IrAu$_{4}$Zn$_{5}$ intermetallic in P2/m, #10 / r2SCAN / volume 15.3 Å³ per atom
Ba₂CrRuO₆ in P6₃mc, double counting: following, kelvin: 600 / PBEsol+DMFT at 600 K, paramagnetic / paramagnet's gap by DMFT 0.8 eV / paramagnet's largest lasting local moment along one axis by DMFT 2.8 μB / largest instantaneous local moment along one axis by DMFT 3.00 μB
radium barium platinum telluride Ra$_{2}$BaPtTe$_{2}$ in P$\bar{3}$m1, #164 / r2SCAN / formation energy -1.56 eV per atom
PdSe$_{6}$Br$_{2}$ in P$\bar{1}$, #2 / HSE06 / calculated least direct gap 1.62 eV
barium nickel carbide BaNiC$_{2}$ in Cmcm, #63 / HSE06 / calculated band gap 0.38 eV
zinc-blende HgSe in F$\bar{4}$3m, #216 / r2SCAN / magnetic moment 0.00 μB per atom
α-GeSe / rev-vdW-DF2 / density 5.36 g/cm³ / energy above competing phases 9 meV/atom; vs expt.: density = 5.529 g/cm³ (orthorhombic)
cerium yttrium silicide CeY$_{2}$Si$_{2}$ in P4/mbm, #127 / PBE / formation energy -0.60 eV per atom
YFe2Co3 in P6/mmm / r2SCAN / volume 14.2 Å³ per atom
BaTlGeH in P3m1, #156 / HSE06 / volume 24.6 Å³ per atom
strontium titanium nitride SrTiN$_{2}$ in P4/nmm, #129 / r2SCAN / volume 14.5 Å³ per atom
EuBrCl in P4/nmm, #129 / r2SCAN+rVV10 / volume 29.8 Å³ per atom
Nb9Rh in Cmcm / PBE / magnetic moment 0.00 μB per atom
L21 YAg$_{2}$In / r2SCAN / formation energy -0.41 eV per atom
calcium iron silicide CaFeSi in P4/nmm, #129 / r2SCAN / density 3.57 g/cm³ / energy above competing phases 43 meV/atom / cohesive energy 4.17 eV/atom / states at Fermi level 0.09 per eV per atom
lithium nickel ruthenium oxide Li$_{3}$Ni$_{2}$RuO$_{6}$ in C2/m, #12 / r2SCAN+U / volume 9.0 Å³ per atom
Ta5GeB2 in I4/mcm / r2SCAN / shear modulus 167 GPa / Young's modulus 409 GPa
sodium indium oxide NaInO$_{2}$ in R$\bar{3}$m, #166 / r2SCANh / formation energy -1.88 eV per atom
cobalt manganese tungsten oxide Co$_{3}$Mn$_{3}$W$_{2}$O$_{12}$ in P1, #1 / r2SCAN+U / density 6.74 g/cm³ / energy above competing phases 35 meV/atom
MnRuOs$_{3}$ intermetallic in P2/m, #10 / r2SCAN / formation energy -0.02 eV per atom
lanthanum rhodium silicide LaRhSi in P4/nmm, #129 / PBE / density 6.97 g/cm³ / energy above competing phases 24 meV/atom / cohesive energy 5.78 eV/atom / states at Fermi level 0.59 per eV per atom
Cs$_{2}$FeO(PO$_{4}$) in P2$_{1}$/m, #11 / r2SCAN+U / magnetic moment 0.00 μB per atom
Cu2Mn3O8 in C2/m / r2SCAN+rVV10 / largest atomic moment 2.49 μB / magnetisation 0.00 T / lead of parallel spins over the best other order -2 meV per magnetic atom
copper iron chloride CuFeCl$_{4}$ in P$\bar{4}$2c, #112 / r2SCAN+rVV10 / volume 23.3 Å³ per atom